We ran HSE06-D3(BJ)//r²SCAN+rVV10 on the reaction SiH3Cl(g) → SiH2Cl* + H* (dissociative adsorption) at the two atoms of one dimer (bare Si and bare Si) on bare silicon (001) wafer surface, 2×1 reconstructed (surface cell area 2.36 nm²) (remark: not checked against measurements) and found that its binding energy before reaction (negative if bound) is -0.60 eV and its E_rxn (product vs. separated reactants) is -2.45 eV.